r2SCAN gives PrPtSn (Pnma) an imaginary part of the interband dielectric function at 0.5 eV of 40, an imaginary part of the interband dielectric function at 0.75 eV of 27, an imaginary part of the interband dielectric function at 1 eV of 26, an imaginary part of the interband dielectric function at 1.25 eV of 24, an imaginary part of the interband dielectric function at 1.5 eV of 18 and an imaginary part of the interband dielectric function at 2 eV of 12.
r2SCAN predicts that Cu2Ti3Zr (P4mm) has an imaginary part of the interband dielectric function at 3 eV of 11 and an imaginary part of the interband dielectric function at 5 eV of 8.4.
r²SCAN+rVV10 predicts that Bi3Ni (Im-3) has an imaginary part of the interband dielectric function at 0.5 eV of 76, an imaginary part of the interband dielectric function at 0.75 eV of 67, an imaginary part of the interband dielectric function at 1 eV of 52, an imaginary part of the interband dielectric function at 1.25 eV of 45, an imaginary part of the interband dielectric function at 1.5 eV of 33 and an imaginary part of the interband dielectric function at 2 eV of 23.
r2SCAN predicts that Zr4GaSi (P4/mcc) has an imaginary part of the interband dielectric function at 0.5 eV of 57, an imaginary part of the interband dielectric function at 0.75 eV of 39, an imaginary part of the interband dielectric function at 1 eV of 33, an imaginary part of the interband dielectric function at 1.25 eV of 24, an imaginary part of the interband dielectric function at 1.5 eV of 20 and an imaginary part of the interband dielectric function at 2 eV of 17.
r2SCAN gives ScZr3C2 (P-3m1) an imaginary part of the interband dielectric function at 0.5 eV of 66, an imaginary part of the interband dielectric function at 0.75 eV of 39, an imaginary part of the interband dielectric function at 1 eV of 28, an imaginary part of the interband dielectric function at 1.25 eV of 17, an imaginary part of the interband dielectric function at 1.5 eV of 11 and an imaginary part of the interband dielectric function at 2 eV of 9.4.
r2SCAN gives C4RhTi6 (Cmcm) an imaginary part of the interband dielectric function at 0.5 eV of 78, an imaginary part of the interband dielectric function at 0.75 eV of 52, an imaginary part of the interband dielectric function at 1 eV of 48, an imaginary part of the interband dielectric function at 1.25 eV of 31, an imaginary part of the interband dielectric function at 1.5 eV of 22 and an imaginary part of the interband dielectric function at 2 eV of 18.
r2SCAN predicts that Hf2Ni3Sn2 (R3m) has an imaginary part of the interband dielectric function at 3 eV of 13 and an imaginary part of the interband dielectric function at 5 eV of 13.
r2SCAN predicts that CaZnGa (Pnma) has an imaginary part of the interband dielectric function at 3 eV of 10 and an imaginary part of the interband dielectric function at 5 eV of 5.1.
r2SCAN predicts that BaAuIn2Si (I4mm) has an imaginary part of the interband dielectric function at 3 eV of 16 and an imaginary part of the interband dielectric function at 5 eV of 5.1.
r2SCAN predicts that YMgCu2Ga2 (P-3m1) has an imaginary part of the interband dielectric function at 0.5 eV of 46, an imaginary part of the interband dielectric function at 0.75 eV of 41, an imaginary part of the interband dielectric function at 1 eV of 29, an imaginary part of the interband dielectric function at 1.25 eV of 26, an imaginary part of the interband dielectric function at 1.5 eV of 18 and an imaginary part of the interband dielectric function at 2 eV of 9.1.
r²SCAN+rVV10 gives Bi3S2Se2 (C2/m) an imaginary part of the interband dielectric function at 0.5 eV of 16, an imaginary part of the interband dielectric function at 0.75 eV of 5.3, an imaginary part of the interband dielectric function at 1 eV of 7.4, an imaginary part of the interband dielectric function at 1.25 eV of 6.9, an imaginary part of the interband dielectric function at 1.5 eV of 6.2 and an imaginary part of the interband dielectric function at 2 eV of 8.1.
r2SCAN gives AuMgZr (P-62m) an imaginary part of the interband dielectric function at 3 eV of 11 and an imaginary part of the interband dielectric function at 5 eV of 5.4.
r2SCAN predicts that Ga5In4 (I4/mmm) has an imaginary part of the interband dielectric function at 0.5 eV of 147, an imaginary part of the interband dielectric function at 0.75 eV of 86, an imaginary part of the interband dielectric function at 1 eV of 64, an imaginary part of the interband dielectric function at 1.25 eV of 45, an imaginary part of the interband dielectric function at 1.5 eV of 34 and an imaginary part of the interband dielectric function at 2 eV of 18.
r2SCAN gives BiS2Y3 (P-3m1) an imaginary part of the interband dielectric function at 0.5 eV of 41, an imaginary part of the interband dielectric function at 0.75 eV of 21, an imaginary part of the interband dielectric function at 1 eV of 29, an imaginary part of the interband dielectric function at 1.25 eV of 19, an imaginary part of the interband dielectric function at 1.5 eV of 16 and an imaginary part of the interband dielectric function at 2 eV of 6.3.
r2SCAN gives Fe2RuTi3 (P4/mmm) an imaginary part of the interband dielectric function at 0.5 eV of 53, an imaginary part of the interband dielectric function at 0.75 eV of 28, an imaginary part of the interband dielectric function at 1 eV of 28, an imaginary part of the interband dielectric function at 1.25 eV of 26, an imaginary part of the interband dielectric function at 1.5 eV of 29 and an imaginary part of the interband dielectric function at 2 eV of 32.
r2SCAN predicts that SbSc3Se2 (C2/c) has an imaginary part of the interband dielectric function at 3 eV of 8.2 and an imaginary part of the interband dielectric function at 5 eV of 7.6.
r2SCAN gives CoRhTa4 (P4/mcc) an imaginary part of the interband dielectric function at 0.5 eV of 102, an imaginary part of the interband dielectric function at 0.75 eV of 74, an imaginary part of the interband dielectric function at 1 eV of 50, an imaginary part of the interband dielectric function at 1.25 eV of 44, an imaginary part of the interband dielectric function at 1.5 eV of 43 and an imaginary part of the interband dielectric function at 2 eV of 27.
r2SCAN gives HfCoRhAl (F-43m) an imaginary part of the interband dielectric function at 3 eV of 14 and an imaginary part of the interband dielectric function at 5 eV of 13.
r2SCAN gives Sr4Pd5ZnP6 (Immm) an imaginary part of the interband dielectric function at 3 eV of 8.5 and an imaginary part of the interband dielectric function at 5 eV of 6.4.
r2SCAN predicts that NiP2SrW (I-4m2) has an imaginary part of the interband dielectric function at 0.5 eV of 15, an imaginary part of the interband dielectric function at 0.75 eV of 19, an imaginary part of the interband dielectric function at 1 eV of 26, an imaginary part of the interband dielectric function at 1.25 eV of 16, an imaginary part of the interband dielectric function at 1.5 eV of 13 and an imaginary part of the interband dielectric function at 2 eV of 15.
r2SCAN gives AlAuNd (Pnma) an imaginary part of the interband dielectric function at 0.5 eV of 49, an imaginary part of the interband dielectric function at 0.75 eV of 37, an imaginary part of the interband dielectric function at 1 eV of 42, an imaginary part of the interband dielectric function at 1.25 eV of 30, an imaginary part of the interband dielectric function at 1.5 eV of 22 and an imaginary part of the interband dielectric function at 2 eV of 17.
r2SCAN gives MgNi8Sn4Sr (I422) an imaginary part of the interband dielectric function at 0.5 eV of 76, an imaginary part of the interband dielectric function at 0.75 eV of 41, an imaginary part of the interband dielectric function at 1 eV of 35, an imaginary part of the interband dielectric function at 1.25 eV of 23, an imaginary part of the interband dielectric function at 1.5 eV of 17 and an imaginary part of the interband dielectric function at 2 eV of 11.
r2SCAN predicts that Ca3Ga2Sn4 (C2/m) has an imaginary part of the interband dielectric function at 3 eV of 19 and an imaginary part of the interband dielectric function at 5 eV of 5.6.
r2SCAN gives Sc2Ni3Ru (R-3m) an imaginary part of the interband dielectric function at 0.5 eV of 102, an imaginary part of the interband dielectric function at 0.75 eV of 75, an imaginary part of the interband dielectric function at 1 eV of 47, an imaginary part of the interband dielectric function at 1.25 eV of 45, an imaginary part of the interband dielectric function at 1.5 eV of 35 and an imaginary part of the interband dielectric function at 2 eV of 26.
r2SCAN predicts that Hf6In2Zn (P-62m) has an imaginary part of the interband dielectric function at 0.5 eV of 36, an imaginary part of the interband dielectric function at 0.75 eV of 24, an imaginary part of the interband dielectric function at 1 eV of 21, an imaginary part of the interband dielectric function at 1.25 eV of 21, an imaginary part of the interband dielectric function at 1.5 eV of 19 and an imaginary part of the interband dielectric function at 2 eV of 22.
r2SCAN gives Ge3PS4Y8 (R-3m) an imaginary part of the interband dielectric function at 3 eV of 8.1 and an imaginary part of the interband dielectric function at 5 eV of 7.0.
r2SCAN predicts that CrIrPt2 (P4/mmm) has an imaginary part of the interband dielectric function at 0.5 eV of 64, an imaginary part of the interband dielectric function at 0.75 eV of 43, an imaginary part of the interband dielectric function at 1 eV of 38, an imaginary part of the interband dielectric function at 1.25 eV of 37, an imaginary part of the interband dielectric function at 1.5 eV of 33 and an imaginary part of the interband dielectric function at 2 eV of 26.
r2SCAN predicts that Hf8Pd3Zn (P4/mmm) has an imaginary part of the interband dielectric function at 0.5 eV of 53, an imaginary part of the interband dielectric function at 0.75 eV of 33, an imaginary part of the interband dielectric function at 1 eV of 26, an imaginary part of the interband dielectric function at 1.25 eV of 26, an imaginary part of the interband dielectric function at 1.5 eV of 23 and an imaginary part of the interband dielectric function at 2 eV of 24.
r2SCAN gives Dy2Cu12Ga5 (R-3m) an imaginary part of the interband dielectric function at 0.5 eV of 133, an imaginary part of the interband dielectric function at 0.75 eV of 87, an imaginary part of the interband dielectric function at 1 eV of 54, an imaginary part of the interband dielectric function at 1.25 eV of 32, an imaginary part of the interband dielectric function at 1.5 eV of 22 and an imaginary part of the interband dielectric function at 2 eV of 12.
r2SCAN predicts that CuSe2Y3 (C2/m) has an imaginary part of the interband dielectric function at 3 eV of 5.4 and an imaginary part of the interband dielectric function at 5 eV of 5.7.
r2SCAN predicts that InNbPd14 (P4/mmm) has an imaginary part of the interband dielectric function at 3 eV of 13 and an imaginary part of the interband dielectric function at 5 eV of 5.6.
r2SCAN gives Cu2ZnZr3 (Cmmm) an imaginary part of the interband dielectric function at 0.5 eV of 64, an imaginary part of the interband dielectric function at 0.75 eV of 48, an imaginary part of the interband dielectric function at 1 eV of 34, an imaginary part of the interband dielectric function at 1.25 eV of 27, an imaginary part of the interband dielectric function at 1.5 eV of 21 and an imaginary part of the interband dielectric function at 2 eV of 18.